DFT results

* NbRuCoPt [#47], (001) in-plane biaxial strain of -1.5%: PET-OMat-S (machine-learned potential) energy relative to the unstrained cell 8.854 meV/atom, mean in-plane stress, positive in tension -6.770 GPa
* MnP-type PdGe [#62]: MS2 calculated band gap 0.00 eV
* WPdTe3Se [P3m1]: PBEsol (remark: without LO-TO splitting) top optical phonon 223 cm-1
* TaPt6Pb [#38]: r2SCAN+SOC (remark: doubtful: it includes the strain energy of another functional's geometry) energy of formation -0.36 eV/atom
* Cd2LuSbO6 [#12], same cell size and shape as Ca2LuSbO6: PBEsol median energy of the optical transitions 7.538 eV
* wurtzite ZnTe [P63mc], +3% biaxial strain in the (11-20) plane, other dimensions held: Stillinger-Weber (force field) energy relative to the unstrained cell 18.76 meV/atom, mean in-plane stress, positive in tension 3.467 GPa
* Ba2Mg6PbSi2 [Cm], on the lattice of Ba2Mg6Si2Ge: BLYP density of states within about 0.4 eV of the Fermi level 0.371 states/eV per atom
* MgTaPt6 [#123]: HSE06 volume 15.3 Å³/atom